Calculated properties

Si(100)-(2×1), with one H on each dimer atom, etch step (*Si)2(*SiH)SiH + H(g) → (*Si)2SiH2 + *SiH• (H• breaking the Si-Si dimer bond), 1.18 nm² cell
functional: r2SCAN+rVV10
zero-point correction to the reaction energy (from the separated reactants to the product): 0.17 eV

Si$_{0.5}$Ge$_{0.5}$(100)-(2×1):F (one F per dimer atom), etch step (*Ge)2(*GeF)SiF + H(g) → (*Ge)(*GeF)SiHF + *Ge• (H• breaking the Si-Ge back bond, from the Si side), at a site with one Si that starts bonded to F at 1.59, Ge at 2.38, Ge at 2.38 and Ge at 2.46 Å, whose 2.38 Å bond breaks, 1.22 nm² cell
functional: r2SCAN+rVV10
remark: one random arrangement of the alloy
zero-point correction to the reaction energy (from the separated reactants to the product): 0.20 eV